First-principles data

According to PBEsol on r²SCAN geometries, Be on Ru's site in amorphous Ru80P20 (mean over sites) (remark: the same calculation in r2SCAN missed its lab check; a learned potential made the glass; some hops end in hardly any well; sites were chosen for an easy hop of the host's atom) has a difference in vacancy-mediated diffusion activation energy from Ru self-diffusion, taken as barrier difference less vacancy binding energy of -0.57 eV.
At the r2SCAN level, substitutional Y on the Ru site in amorphous Ru50Zr50 (mean over sites) (remark: this method missed its lab check; a learned potential made the glass; some hops differ from the host atom's; only 1 site gave a value; sites were chosen for an easy hop of the host's atom) shows a difference in vacancy-mediated diffusion activation energy from Ru self-diffusion, taken as barrier difference less vacancy binding energy of -0.91 eV.
At the RPBE on r²SCAN geometries level, substitutional Hf on the Ru site in amorphous Ru50Zr50 (mean over sites) (remark: the same calculation in r2SCAN missed its lab check; a learned potential made the glass; some hops differ from the host atom's; only 2 sites gave a value; sites were chosen for an easy hop of the host's atom) shows a difference in vacancy-mediated diffusion activation energy from Ru self-diffusion, taken as barrier difference less vacancy binding energy of 0.09 eV.
At the PBEsol on r²SCAN geometries level, substitutional Bi on the Ru site in amorphous Ru70Ta30 (mean over sites) (remark: the same calculation in r2SCAN missed its lab check; a learned potential made the glass; only 1 site gave a value; sites were chosen for an easy hop of the host's atom) shows a difference in vacancy-mediated diffusion activation energy from Ru self-diffusion, taken as barrier difference less vacancy binding energy of -1.06 eV.
At the PBEsol on r²SCAN geometries level, substitutional Li on the Ru site in amorphous Ru50Zr50 (mean over sites) (remark: the same calculation in r2SCAN missed its lab check; a learned potential made the glass; some hops end in hardly any well; sites were chosen for an easy hop of the host's atom) shows a difference in vacancy-mediated diffusion activation energy from Ru self-diffusion, taken as barrier difference less vacancy binding energy of -0.32 eV.